DFT results

- bare monoclinic HfO2(001), F atom (bonded to C) of intact adsorbed CHF3, coverage 0.95 per nm²: r2SCAN on r2SCAN+rVV10 geometries (remark: the surface is metastable, as it has a lower form; a bond of the surface opens) Bader charge on F in the ground state -0.65 e, Bader charge of F with the core hole (hole charge included) 0.09 e, adsorbate Bader electron gain in the core-hole state (overstates charge transfer) 0.11
- Si(100)-(2×1) with the dangling bond of every dimer atom saturated by one F, surface F atom (bonded to Si of the adsorbate; level with the adsorbate-free surface's top heavy atom) beside reacted SiH2I2 (split into FH2ISi (with F from the slab, with no bond to the surface) and I (on Si)), coverage 0.85 × 10¹⁴ cm⁻²: r2SCAN on r2SCAN+rVV10 geometries (remark: other products may be lower) Bader charge on F in the ground state -0.87 e, Bader charge of F with the core hole (hole charge included) -0.06 e